Computed values

r2SCAN+rVV10 predicts that 1L-ZrSe2/1L-PtSTe (remark: unreliable, as it has next to no gap) has a binding energy of 15.05 meV/Å², a spacing of 3.603 Å and an interface dipole of 0.276 eV.

r2SCAN with hybrid band edges predicts that a-Si0.7Zr0.3O2/monolayer MoS2 (remark: a learned potential made the glass; this method failed its lab check) has an electron barrier of 2.705 eV and a hole barrier of 3.397 eV.